{"formula": "trigonal Al3Ni2", "sg": "P-3m1, #164", "case": "Cl at a vacancy trap on the Al sublattice, lowest among the symmetry-inequivalent Al sites, Cl coordinated by 3 Al + 1 Ni, host Ni relaxed off ideal positions", "xc": "r²SCAN", "shortest Cl-Al distance [Å]": 2.23, "shortest Cl-Ni distance [Å]": 2.35, "distance of Cl from the nearest ideal Al site (a vacated one) [Å]": 0.93, "distance of Cl from the nearest vacated Ni site [Å]": 1.9}
{"formula": "hexagonal AlTi2C", "sg": "P63/mmc, #194", "case": "Cl hopping between interstitial positions, at the highest saddle for in-plane diffusion in (001), Cl coordinated by 3 Al, 3 Ti and 1 C, host Al displaced off lattice sites", "xc": "r²SCAN", "shortest Cl-Al distance [Å]": 2.43, "shortest Cl-Ti distance [Å]": 2.46, "shortest Cl-C distance [Å]": 2.95, "distance of Cl from the nearest ideal Al site (a vacated one) [Å]": 1.74, "length of Cl's hop [Å]": 1.84}